Calculations on gaseous Si2Br6 (name: hexabromodisilane) with ωB97M-V//ωB97X-D3(BJ) (remark: not checked against measurements; an electronic state is unsure) yield a vertical EA of 0.07 eV.

With DD-r2SCAN, we obtain for an antimony–phosphorus defect pair (Sb(Si)–P(Ge)) in zinc blende Si0.5Ge0.5 (ordered alloy, ground-state structure in each charge state) (remark: not checked against measurements) a P_min (q = 0), lowest principal value of the elastic dipole tensor P_ij (P > 0 for expansion) of 1.5 eV, a median of the three elastic dipole tensor eigenvalues for the defect with charge 0 (positive when the crystal tends to expand) of 1.5 eV and a largest eigenvalue of the defect force-dipole tensor at charge 0 (positive when the defect expands the lattice) of 12.6 eV.

With RPBE-D3//r2SCAN+rVV10, we obtain for Al(NMe2)3 adsorbed on hydroxylated monoclinic ZrO2(-111), with 4.5 bridging OH per nm² (molecular adsorption, coverage 0.75 nm⁻²) (remark: not checked against measurements; counts from the monomer, though the vapour can be largely dimers; a bond of the surface opens) an E_ad (negative values indicate attraction to the surface) of -2.97 eV.

With RPBE, we obtain for the Al-terminated θ-CuAl2(110) / 4 atomic planes of rock-salt TiN(001) / Al-terminated θ-CuAl2(110) junction (films in order from the bottom, supercell of 5/12/5 surface cells, strained ≤ 2.8% to match, close-packed rows of each film at 16° then 16° to those of the film below) (remark: the same calculation in r2SCAN missed its lab check; an idealized interface; a lower structure may exist) a work of adhesion between the TiN and the upper CuAl2 of 0.74 J m⁻².

With HSE06 on r2SCAN+rVV10 geometries, we obtain for Pca2₁ ZrO2 with 6.25% Ge on the cation sites (ε = 0% (biaxial), (111) film, Zr30Ge2O64 SQS supercell, uniform P reversal, oxygen moving across the cation planes via a Pbcm structure) a calculated bandgap (at the transition state) of 5.1 eV.

With ωB97X-D3(BJ), we obtain for the gas-phase reaction HF + cyclo[NHSiH2NHSiH2] → NH2SiH2NHSiH2F (second reactant: a molecular model of a silazane ring of two Si; surface modeled: silicon nitride) a distance in the product between the formerly bonded H and F atoms of 4.10 Å, a Mayer bond order of the broken H-F bond in the product of 0.00, a H-N distance in the product (new bond) of 1.01 Å, a Mayer's bond order for the new hydrogen-nitrogen bond in the reaction product of 0.95, a Si-F distance in the product (new bond) of 1.61 Å and a Mayer's bond order for the new silicon-fluorine bond in the reaction product of 1.06.

With r2SCAN + SOC + Boltzmann transport with a constant mean free path, we obtain for ZrGeTe (P4/nmm) (r2SCAN structure) (remark: the same calculation in r2SCAN missed its lab check; so anisotropic that a polycrystal's value can lie far from the mean) an apparent carrier concentration from the magnitude of the mean Hall coefficient at 295 K of 0.453 ×10²² cm⁻³ and a Hall mobility per nanometre of carrier mean free path (T = 295 K) of 4.30 cm2/V·s.

Calculations on the reaction [C5H7O2]* + Zr(NMe2)4 → NMe2* + [C5H7O2]Zr(NMe2)3* (Zr(NMe2)4 = tetrakis(dimethylamido)zirconium) at a full inhibitor layer of acetylacetone (enol) (bound by Hacac → C5H7O2* + ½ H2; 2.7 per nm²), less one molecule per cell, on Cu(111) (clean surface) (1.48 nm² slab cell, gas phase at 10 Pa) with transition-state theory on rev-vdW-DF2//r2SCAN+rVV10 (remark: not checked against measurements; from a constrained structure, not a true saddle; with estimated vibrations) yield a log10 of forward reaction events per site per second at 250 °C, disregarding the reverse reaction of 4.1.